Calculated properties

near-interface V_N, Si₃N₄ on the polar faces of Al₀.₂₅Ga₀.₇₅N (5.9 Å into the Al0.25Ga0.75N from interface 2, the N face, (000-1), of Al0.25Ga0.75N against Si3N4, total charge +1, reaction: the N vacancy + H2 → 2 H on its cations) was studied in r2SCAN + transition-state theory with a kT/h prefactor (remark: one path at one site in one model; not checked against measurements), where its decadic logarithm of the ZPVE-corrected rate constant of the reverse reaction in s⁻¹ at 125 °C equals -15.8 and its decadic logarithm of the ZPVE-corrected rate constant of the reverse reaction in s⁻¹ at 400 °C equals -3.8.
Within DFT (PBEsol), wurtzite AlN with 12.5% Sr and 12.5% Ge on the cation sublattice (stress-free, one quasi-random Al36Sr6Ge6N48 cell, uniform polarization reversal through the layered hexagonal structure) (remark: the same calculation in r2SCAN+rVV10 missed its lab check; real films switch at far lower fields) is found to have an intrinsic Ec from the steepest slope of the path (forward) of 36.1 MV/cm and an intrinsic switching field from the maximum slope of the energy path, backward of 33.7 MV/cm.
Within DFT (PBEsol), LiF (Fm-3m) (in shear on (001) along [110], other stresses relaxed) (remark: the same calculation in r2SCAN missed its lab check) is found to have an ideal shear strength (first maximum of the true stress) of 9.43 GPa.
Within HSE06 on r2SCAN geometries, an O atom (bonded to 1 Ga and 3 Zn; 3.32 Å from the defect) at interstitial H (charge +1; as a hydroxyl; nearest metals Zn at 2.5 Å, Zn at 2.5 Å, Ga at 2.7 Å, Zn at 2.9 Å and Zn at 3.3 Å) in amorphous oxide of Ga and Zn in the atomic ratio 1:5 (remark: such values missed their lab check; a learned potential made the glass; the sign means little, as η is near 1) is found to have a ¹⁷O C_Q of -2.73 MHz.
perovskite-phase SrZrO₃ with 1 strontium substituted for zirconium and 1 oxygen vacancy for every 8 formula units (lowest arrangement found, stress-free, space group P1, pseudocubic axes a ≤ b ≤ c) was studied in DFT-LDA (remark: the same calculation in r2SCAN+rVV10 missed its lab check; the cell is polar, so this may be a frozen ferroelectric's response), where its soft-mode wavenumber along a equals 235 cm-1, its frequency of the soft mode polarized along b equals 198 cm-1, its polar soft-mode frequency ωSM along c equals 215 cm-1, its fractional soft-mode contribution to ε_ion along a equals 0.07, its soft-mode fraction of the ionic dielectric constant along b equals 0.10 and its fraction of the c-axis ionic permittivity due to the soft mode equals 0.18.
An O atom (bonded to 3 In at 2.12 to 2.17 Å) in In₂O₃ with an amorphous structure (defect-free, quenched sample 6) was studied in LAK on r2SCAN geometries (remark: such values missed their lab check; a learned potential made the glass), where its ¹⁷O C_Q equals 4.65 MHz.
N_O near the a-Al₂O₃/a-InGaZn₄O₇ interface (1.0 Å into the amorphous InGaZn4O7 from interface 1, at a site bonded to 1 Al + 2 Ga + 1 Zn) was studied in DFT (r2SCAN) (remark: one site in one model; a metastable level in HSE06; the glass itself may hold the carrier; a nearby site is lower; a lower state of another sort isn't counted; includes a wider rearrangement of the stack; not converged with the cell's size; an unsure charge correction; the same calculation in HSE06 missed its lab check), where its +5/+4 CTL referenced to the VBM of amorphous InGaZn₄O₇ equals 0.45 eV.
A Mo atom (bonded to 2 O and 2 Cl, and to O of the surface) of intact adsorbed MoO2Cl2 on Ge(100)-(2×1), with one OH and one H on each dimer, and every OH on the same side of the row (coverage 0.78 per nm²) was studied in r2SCAN ΔSCF on r2SCAN+rVV10 geometries (remark: not checked against measurements; less sure for a transition metal in a compound), where its ΔE_initial(Mo 3d5/2) relative to Mo bonded to 2 O and 2 Cl in MoO₂Cl₂(g) equals -0.32 eV.
Within DFT (PBEsol), non-polar orthorhombic Hf₀.₅Zr₀.₅O₂ (space group Pbcn) co-doped with 12.5 cat.% Al and 6.25 cat.% W (stress-free, one quasi-random Hf13Zr13Al4W2O64 cell) (remark: not checked against measurements) is found to have a total energy difference with respect to the polar Pca2_1 polymorph of -2.0 meV per formula unit.
Within PBE0-D3(BJ)/SMD//B3LYP-D4, the aqueous oxidation of the Si-P bond of SiH2(OH)-PH2 (a cluster model of phosphorus-doped silicon) by H2O2 with HF (3 further explicit waters, etchant at 1 mol/L, its parts already together, multistep oxidation) (remark: this method missed its lab check) is found to have a Gibbs free energy barrier at 25 °C (largest rise from the reactants or any preceding minimum) of 80.5 kJ/mol and a log10(k_Eyring/s⁻¹) per bond at 25 °C with 1 mol/L pre-associated etchant of -1.3.
Within rev-vdW-DF2, Rh(hfac)(CO)₂* → Rh(CF₃C(O)CC(CF₃)O)(CO)₂* + H* on Rh(111) at 5.7 NH per nm² precoverage (1.57 nm² cell, hfac: hexafluoroacetylacetonate) (remark: the barrier may be too high, as the path starts above the reactants' lowest state) is found to have a r(C···H) of the scissile bond in the transition structure of 1.61 Å, a TS imaginary mode frequency with a frozen slab (absolute value) of 937 cm-1, a q_Bader(ads) at the TS of -1.25 e and a ZPVE correction to the forward barrier height of -0.24 eV.
An O atom (neighbours Ga at 1.88 Å (which has 5 O), Zn at 1.90 Å (4 O), In at 2.27 Å (5 O), Zn at 2.28 Å (5 O)) in amorphous In-Ga-Zn oxide (In:Ga:Zn = 2:3:1) (defect-free, quenched sample 1, 1 eV broadening, energy scale calibrated to ZnO's measured peak) was studied in r2SCAN with a full core hole (remark: such values missed their lab check; a learned potential made the glass), where its onset energy of the oxygen K-edge NEXAFS spectrum at the 0.25 Mb level equals 531.81 eV, its center of mass of the O K-edge XAS spectrum between 528 and 548 eV equals 538.53 eV, its position of the 1st of 3 absorption peaks at the O K edge equals 534.9 eV, its energy of the 2nd of 3 peaks in the O K-edge XANES equals 537.3 eV and its O K-edge XANES peak position (peak 3 of 3) equals 540.3 eV.
Within rev-vdW-DF2, the reaction Ti(N(CH3)2)2Cl2(g) + 6 SiHCl3(g) → TiSi2(s) + 3 SiCl4(g) + 2 CH3NCH2(g) + SiCl2(g) + H2(g) + 6 HCl(g) (remark: this method missed its lab check, putting depositions too far uphill) is found to have a reaction energy (electronic) of 8.94 eV, a ΔG_rxn (200 °C, each gas at 1 bar) of 4.84 eV, a ΔG_rxn (300 °C, each gas at 1 bar) of 4.10 eV and a ΔG_rxn (400 °C, each gas at 1 bar) of 3.35 eV.
Within r2SCAN+rVV10 on rev-vdW-DF2 geometries, an ordered monolayer of the amine C4H11N (R-NH2 → RNH2*, R = butyl) on clean palladium (111) surface (4.36 molecules per nm², 2 per cell) (remark: not checked against measurements; r2SCAN+rVV10's magnetism here may be an artefact) is found to have an average reaction energy per adsorbate (uncoated surface and gas as reference, negative = favourable) of -1.29 eV and a WF of the uncoated surface of 5.34 eV.
H interstitial in 3:1:2 (In:W:Zn) amorphous In-W-Zn oxide (155-atom sample no. 4) was studied in r2SCAN + transition-state theory (remark: a learned potential made the glass; not checked against measurements), where its ratio of proton to deuteron diffusion coefficients at 100 °C equals 3.0, its ratio of proton to deuteron diffusion coefficients at 200 °C equals 2.4, its ratio of proton to deuteron diffusion coefficients at 300 °C equals 2.1 and its ratio of proton to deuteron diffusion coefficients at 400 °C equals 1.9.
Ir on Cu's site in Cu2O (Pn-3m) was studied in DFT (r2SCAN) (remark: the spin is unsure), where its number of singly occupied orbitals in the +2 charge state equals 2, its number of singly occupied orbitals in the 0 charge state equals 2, its number of singly occupied orbitals in the -1 charge state equals 1, its on-site magnetic moment of Ir in the +2 charge state, integrated over the PAW sphere equals 0.93 μB, its on-site magnetic moment of Ir in the 0 charge state, integrated over the PAW sphere equals 0.91 μB and its on-site magnetic moment of Ir in the -1 charge state, integrated over the PAW sphere equals 0.32 μB.
Within DFT-LDA, a single quintuple layer of In₂S₂Se in the α-In₂Se₃ type with S-In-Se-In-S atomic sheets from the bottom (in a form with sixfold metals and the middle anion centred (AbCaB), on the polar form's lattice) (remark: not checked against measurements) is found to have an energy difference ΔE with respect to the polar phase of -80.70 meV per 5-atom cell.
Within LAK on r2SCAN geometries, a Ga atom (bonded to 4 O at 1.83 to 1.92 Å) (the higher in coupling of 2 such) in amorphous Ga-Zn oxide (Ga:Zn = 1:1) (defect-free, quenched sample 5) (remark: such values missed their lab check; a learned potential made the glass) is found to have a NQCC C_Q for Ga-71 of 24.0 MHz.
Within harmonic transition-state theory on rev-vdW-DF2, the I-loss step SiIOCH(CH₂N(CH₃)₂)(CH₃)* → SiOCH(CH₂N(CH₃)₂)(CH₃)* + I* on the mixed Ni/Si-terminated NiSi(010) slab (axes b < a < c) (remark: this method missed its lab check on barriers) is found to have a base-10 logarithm of the forward reaction rate constant in s⁻¹ at 200 °C of 10.2, a base-10 logarithm of the forward reaction rate constant in s⁻¹ at 300 °C of 10.7, a base-10 logarithm of the forward reaction rate constant in s⁻¹ at 400 °C of 11.0 and a log10(k_rev/s⁻¹) at 300 °C, per site at unit coverages of 8.7.
An H atom (neighbours Ga at 1.59 Å (which has 3 O), Ga at 2.03 Å (4 O); nearest O at 2.39 and 2.66 Å) at an O vacancy holding one H (charge +1; as H on metal; the missing O was bonded to 3 Ga; nearest metals Ga at 1.9 Å, Ga at 1.9 Å, Ga at 2.6 Å, In at 3.2 Å and Ga at 3.3 Å) in amorphous oxide of In and Ga in the atomic ratio 1:2 was studied in LAK on r2SCAN geometries (remark: such values missed their lab check, which had only other elements; a learned potential made the glass), where its ²H quadrupole coupling constant C_Q equals 0.085 MHz and its electric-field-gradient (EFG) asymmetry η equals 0.10.
Within LAK on r2SCAN geometries, an O atom (bonded to 1 Ga and 2 Zn; 3.22 Å from the defect) at an O vacancy (charge +2; the missing O was bonded to 1 Ga and 3 Zn; nearest metals Zn at 2.1 Å, Zn at 2.3 Å, Ga at 2.9 Å, Zn at 2.9 Å and Zn at 3.4 Å) in a-In–Ga–Zn–O with cation ratio In:Ga:Zn = 1:1:2 (remark: such values missed their lab check; a learned potential made the glass) is found to have a ¹⁷O C_Q of 4.43 MHz.
Within harmonic transition-state theory on r2SCAN+rVV10//rev-vdW-DF2, the elementary step Al(CH₃)₂Cl* → Al(CH₃)₂* + Cl* on Al₃Ti(110) (Al termination) with N(CH₃)₂ pre-adsorbed at 3.6 per nm² (1.4 nm² cell) (remark: the same calculation in rev-vdW-DF2 missed its lab check on clean surfaces' barriers; an adsorbed state may be short-lived; the layer rearranges into a higher form than its reference, and a lower one may exist; may be too fast, as any rise to the separated fragments isn't counted) is found to have a base-10 logarithm of the forward reaction rate constant in s⁻¹ at 200 °C of 6.0, a base-10 logarithm of the forward reaction rate constant in s⁻¹ at 300 °C of 6.8 and a base-10 logarithm of the forward reaction rate constant in s⁻¹ at 400 °C of 7.3.
Within optB86b-vdW on r2SCAN geometries, Ga migration by the vacancy mechanism in TaC (Fm-3m) (on C's site, paired with a vacancy of C) (remark: the same calculation in r2SCAN missed its lab check) is found to have an activation energy of diffusion at a fixed vacancy concentration of 3.30 eV.
Within r2SCAN+rVV10//rev-vdW-DF2, CH₃C(ads) on RuAl(110), mixed Al–Ru termination (1.01 nm² cell) (remark: not checked against measurements; a forced packing, past saturation; lies above a mixture of thinner and denser layers in rev-vdW-DF2; the slab's lower magnetic state isn't used) is found to have a mean reaction energy per adsorbate for forming the adlayer from CH₄(g) and H₂(g), at 10.9 nm⁻² of 2.33 eV.
Within HSE06 on r2SCAN+rVV10 geometries, monoclinic ZrO₂, space group P21/c, with Ca on 6.25% and Nb on 12.5% of cation sites (stress-free, one quasi-random Zr26Nb4Ca2O64 cell) (remark: not checked against measurements) is found to have a calculated electronic band gap (counting any defect levels) of 4.60 eV.
antipolar orthorhombic (Pbca) HfO₂ doped with 12.5 cat.% Pr, charge-compensated by oxygen vacancies on 3.12% of the O sites (stress-free, one quasi-random Hf28Pr4O62 cell) was studied in r2SCAN+rVV10, where its average Bader charge per Pr atom equals 2.22 e, its average Bader charge per Hf atom equals 2.72 e and its average Bader charge per O atom equals -1.37 e.
An O atom (bonded to 3 In; 3.24 Å from the defect) at an O vacancy holding one H (charge -1; as H on metal; the missing O was bonded to 2 In and 1 Ga; nearest metals Ga at 1.9 Å, In at 2.1 Å, In at 2.3 Å, In at 3.2 Å and Ga at 3.3 Å) in amorphous In-Ga oxide (In:Ga = 2:1) was studied in HSE06 on r2SCAN geometries (remark: such values missed their lab check; a learned potential made the glass; metals trap two of the electrons, and in HSE06 such forms are almost never as stable as charge +1), where its ¹⁷O C_Q equals 6.75 MHz.
Within DFT (r2SCAN), a triply O-backbonded Ge dangling bond near the interface of nitrogen-incorporated GeO₂ on Ge(001) (5.1 Å into the amorphous GeO2 from interface 1, total charge 0, reaction: Ge• + HF → Ge-F + H) (remark: one path at one site in one model; not checked against measurements) is found to have a reaction energy from isolated reactants to isolated products of 0.63 eV.
A surface Ti atom (bonded to 5 N, and to F of the adsorbate; level with the adsorbate-free surface's top heavy atom; one of 4 alike) beside intact adsorbed TiF4 on clean TiN(100) (coverage 0.86 per nm²) was studied in r2SCAN+rVV10, where its minimum Ti–N bond length equals 2.04 Å, its largest bond length d(Ti–N) equals 2.20 Å and its r(Ti_surf–F_ads) equals 2.11 Å.
A Bi substitutional next to a Ni interstitial defect (Bi_Si–Niᵢ) in diamond cubic silicon (Fd3̄m, No. 227) (net spin 0 μB at charge +1 and 1 μB at charge 0) was studied in DFT (r2SCAN) (remark: the pair isn't bound at some charges; depends on the cell's size; this method missed its lab check), where its charge-state transition level (+/0) referenced to the VBM equals 0.69 eV and its charge-state transition level (+/0) under the CBM equals 0.08 eV.
polar orthorhombic (Pca21) HfO₂ with Si on 3.12% of the cation sites and Ce on 3.12% of the cation sites (stress-free, one quasi-random Hf30SiCeO64 cell, uniform polarization reversal through the tetragonal structure) was studied in r2SCAN+rVV10 (remark: the tetragonal structure is distorted), where its mean anion displacement between the two polarization states, relative to the cations equals 0.523 Å and its mean effective charge of an anion over its switching displacement equals -1.93 e.
Within hybrid DFT (HSE06), the arsenic dangling bond with two Ga back-bond neighbors near the interface between Al₂O₃ and As-terminated GaAs(001) (0.7 Å into the GaAs from interface 1, the upper As-terminated (001) face of GaAs against Al2O3, total charge -1, reaction: As-H + H in a bond of the channel → bare As + H2) (remark: one path at one site in one model; the bonds that change differ from those named; the H2 is bound to the site; an end point may not be fully relaxed; more than one step, with one saddle converged; not checked against measurements) is found to have a forward energy barrier of 1.59 eV.